Computed values

Compound	Space group	Case	Functional	Remark	N(E) within ~0.2 eV of E_F [states/eV per atom]
ScZrN2	P4/mmm	(110) slab, 6.8 Å thin film	r2SCAN+SOC	-	0.204
MoNiB2	P21/m	(010) slab, 6.0 Å thin film	LDA	-	0.490
Sc6CN2	C2/m	(100) slab, 13.7 Å thin film	r²SCAN	-	0.667
Ba2Ag3In6	P-62m	(10-10) slab, 22.3 Å thin film	WC	doubtful	0.424
Ir5Pt	P4/mmm	(110) slab, 5.8 Å thin film	PBEsol	-	1.338
Zr2PtGe	P21/m	(010) surface, 7.8 Å film	vdW-DF3-opt1	-	0.765
V4MoIr5	P4/mmm	(110) slab, 7.7 Å thin film	MS-B86bl	-	1.138
PtAg2Cu4	R3m	(11-20) slab, 5.4 Å thin film	PBEsol	-	0.390
Sc4Pd5Ag	P4/mmm	(110) slab, 9.3 Å thin film	r2SCAN+SOC	doubtful	0.490
La9Ga4	I4/m	(101) surface, 9.3 Å film	r²SCAN	-	1.079
ordered W1.5Mo0.5Cr	P4/mmm	(110) slab, 8.6 Å thin film	r2SCAN+rVV10	-	0.846
MgTaIr2	P4/mmm	(110) slab, 4.2 Å thin film	PBEsol	-	0.640
Ir4Ni	R-3m	(0001) slab, 10.7 Å thin film	HSE06	-	0.804
ScPtSn	P63mc	(10-10) slab, 7.8 Å thin film	r²SCAN	-	0.701
TiAl6	C2/m	(100) slab, 9.5 Å thin film	TM	-	0.582
Ba3Ag2Sn2	C2/m	(010) slab, 9.9 Å thin film	r²SCAN	-	0.573